DFT results

| Crystal | Symmetry | Theory | Result |
|---|---|---|---|
| tetragonal Ni2CoSc4(001) | I4/mmm | DFT (r2SCAN) | surface energy per unit area 1.00 J/m² |
| scheelite strontium tungsten oxide | I4_1/a | hybrid DFT (HSE06) | calculated band-gap energy 6.18 eV |
| orthorhombic Os5Mn3 | Cmmm | DFT (r2SCAN) | E_f 0.02 eV per atom |
| calcium acetylide-III(10-1) | C2/m | r²SCAN+rVV10 | surface energy per unit area 0.66 J/m² |
| Cu2MoO5 | C2/m | r²SCAN+U | bulk elastic modulus 64 GPa |
| monoclinic Al2Ta3Si4(201) | C2 | DFT (r2SCAN) | vacuum work function 4.37 eV |
| rhombohedral Rb2PbSe2O6 | R-3m | r²SCAN+rVV10 | atomic volume 18.5 Å^3/atom |
| VMnO3-II | - | DFT (HSE06) | HSE06 starting-point band gap for G0W0 1.52 eV |
| NiAs-type titanium monoantimonide(11-23) | P6_3/mmc | DFT (r2SCAN) | surface energy per unit area 1.17 J/m² |
| TlSe-type thallium indium sulfide(110) | - | r²SCAN+rVV10 | surface energy per unit area 0.31 J/m² |
| scheelite-type silver pertechnetate(101) | - | DFT (r2SCAN) | surface energy per unit area 0.27 J/m² |
| V8Ga | I4/mmm | PBEsol+DMFT at 600 K with a fixed double counting, paramagnetic | DMFT-calculated electronic gap of the paramagnet 0.0 eV; DMFT quasiparticle mass enhancement m*/m_b 1.32; γ_DMFT per f.u. 37.5 mJ/(mol K²); maximum instantaneous local moment along a single axis (DMFT) 1.93 μ_B; max. long-lived local moment m_z (DMFT, PM phase) 0.31 μ_B |
| BiSc2O2 | I4/mmm | the RPA on formation and cohesion (on r²SCAN's orbitals) | RPA cohesive energy 5.80 eV per atom; E_f (RPA) -2.74 eV per atom |
| scheelite scandium orthovanadate(114) | - | DFT (r2SCAN) | surface energy per unit area 0.93 J/m² |
| trigonal VAl2S4 | P-3m1 | the RPA on the spins' coupling (on r²SCAN+U's orbitals) | RPA energy difference ΔE = E(AFM) − E(FM) -74 meV per magnetic atom |
| monoclinic WMnYNaO6 | P2_1 | r²SCAN+U | atomic volume 11.9 Å^3/atom |